DFT results

Na2MgSiS4 [I-42m], on the lattice of Na2MgGeS4 / TASK / directional harmonic mean hole mass ⟨1/m_h*⟩⁻¹: 1.036 m₀
trigonal ordered Pb2CdSe2.5Te0.5 [P-3m1] / PBEsol (remark: doubtful: the gap is so narrow that the bands may be inverted) / directional harmonic mean hole mass ⟨1/m_h*⟩⁻¹: 0.175 m₀
3R-Lu2CCl2, -1% uniaxial deformation along [1-100] / r²SCAN+D3(BJ) / directional harmonic mean hole mass ⟨1/m_h*⟩⁻¹: 1.023 m₀ / energy relative to the unstrained structure: 1.117 meV per atom / applied uniaxial stress (σ > 0 for tension): -1.551 GPa
monoclinic Cd3 S2 Te1 [Cm], (001) plane strained biaxially by +1.5% / r²SCAN / directional harmonic mean hole mass ⟨1/m_h*⟩⁻¹: 0.293 m₀ / energy relative to the unstrained structure: 3.063 meV per atom / half-trace of the in-plane stress tensor (compression negative): 1.283 GPa
tetragonal ordered In0.2Al0.8P0.8As0.2 [I-4] / LDA / directional harmonic mean hole mass ⟨1/m_h*⟩⁻¹: 0.296 m₀
ZrMo2Se8 [P-3m1] / rVV10 (remark: doubtful: the gap is so narrow that the bands may be inverted) / directional harmonic mean hole mass ⟨1/m_h*⟩⁻¹: 0.462 m₀
rhombohedral ordered Ba0.5Sr0.5S0.5Te0.5 [R3m] / MS1 / directional harmonic mean hole mass ⟨1/m_h*⟩⁻¹: 0.544 m₀
orthorhombic ordered Cu2Cd0.5Hg0.5I4 [Amm2] / LDA / directional harmonic mean hole mass ⟨1/m_h*⟩⁻¹: 0.426 m₀
triclinic ordered Pb2CdO2Br0.5Cl1.5 [P1] / rVV10 / directional harmonic mean hole mass ⟨1/m_h*⟩⁻¹: 1.266 m₀
SrTiO3 [Amm2] / PBEsol (remark: doubtful) / directional harmonic mean hole mass ⟨1/m_h*⟩⁻¹: 1.134 m₀
trigonal Cr1 I6 Li1 Rb2 [P-3m1] / r²SCAN / directional harmonic mean hole mass ⟨1/m_h*⟩⁻¹: 0.865 m₀ / maximum spin magnetic moment on a single atom: 2.916 μ_B
trigonal Hf1 Pt1 S3 Te1 [P3m1] / r²SCAN / directional harmonic mean hole mass ⟨1/m_h*⟩⁻¹: 1.931 m₀
C2HgN2Se2 [C2/m], at 0.5 GPa / rev-vdW-DF2 / directional harmonic mean hole mass ⟨1/m_h*⟩⁻¹: 0.924 m₀
triclinic C18H12N4 [P-1] / r²SCAN+D3(BJ) (remark: doubtful) / directional harmonic mean hole mass ⟨1/m_h*⟩⁻¹: 0.788 m₀
rhombohedral Ag3 Fr1 Rb2 Sb2 [R-3m] / r²SCAN / directional harmonic mean hole mass ⟨1/m_h*⟩⁻¹: 0.636 m₀ / Voigt–Reuss–Hill shear modulus: 9.67 GPa / Young's modulus (Voigt–Reuss–Hill average): 24.87 GPa / second-order elastic constant C11: 30.68 GPa / second-order elastic constant C12: 11.94 GPa
rhombohedral Al7 As2 Sb5 [R3m] / PBEsol / directional harmonic mean hole mass ⟨1/m_h*⟩⁻¹: 0.215 m₀